Simulation summary

With optB88-vdW//rev-vdW-DF2, we obtain for EtCp* → cyclo[C(CHCH3)CHCHCHCH]* + H* on Ru(0001) (remark: not checked against measurements) a reaction energy (each species adsorbed separately) of -0.57 eV.
With ωB97M-V//ωB97X-D3(BJ), we obtain for gaseous SiMeI2⁺ (cation of: diiodo(methyl)silicon) a ground-state spin multiplicity of 1.
With CCSD(T)//ωB97X-D3(BJ), we obtain for gaseous SiMeEt (name: ethyl(methyl)silicon) (remark: not checked against measurements) a vertical ionization energy of 8.19 eV, an adiabatic ionization energy of 7.74 eV, a vertical electron affinity of 0.35 eV and an anion vertical detachment energy of 0.55 eV.
With r2SCAN with semicore states, we obtain for an O atom (bonded to 2 In and 1 Ga at 1.81 to 2.15 Å) in In-Ga-Zn oxide (amorphous, 3:2:1 metal atomic ratio) (quenched sample no. 2, free of defects) (remark: such values missed their lab check; a learned potential made the glass) a quadrupole coupling C_Q of ¹⁷O of 4.15 MHz.
With DFT-HSE06, we obtain for Cl_O in amorphous In-Zn oxide (In:Zn = 1:5) (O site initially coordinated by four Zn (1.96, 1.99, 2.01, 2.09 Å), Fermi level at the CBM, chemical potentials from ½Cl2 and ½O2) (remark: a learned potential made the glass; not checked against measurements; one site in one model; the ion has left its site, so it's more like an interstitial near a neutral vacancy; includes a lasting rearrangement of the glass) a formation energy (charge -1) of 3.61 eV.
With rev-vdW-DF2//r2SCAN+rVV10, we obtain for SiMe3(NMe2) adsorbed on fluorinated bixbyite In2O3(111), with 3.4 bridging F per nm² (coverage 0.56 per nm², reacted: split into SiC4H12N (on O) and CH3 (on O), 1 Si-C bond opened) (remark: not checked against measurements; electrons probably enter the slab's conduction band, so it's sensitive to the cell and method; other products may be lower) a reactive adsorption energy from the gas (negative if exothermic) of -1.05 eV.
With PBE0-D3(BJ), we obtain for gaseous SbMe3 a Sb-C distance (centre to ligand) of 2.156 Å, an intrinsic atomic orbital charge on the central Sb of 0.74 e and a Bader charge on the central Sb of 1.08 e.
Calculations on an isolated neutral H–Xe atom pair (lowest electronic state found, relative to the separated-atom limit) with scalar-relativistic PBE0 (remark: not checked against measurements) yield an interaction energy (0.25 Å apart) of 720.6 eV, an interaction energy (0.3 Å apart) of 486.4 eV, an interaction energy (0.35 Å apart) of 339.3 eV, an interaction energy (0.4 Å apart) of 244.8 eV, an interaction energy (0.45 Å apart) of 182.3 eV and an interaction energy (0.5 Å apart) of 139.5 eV.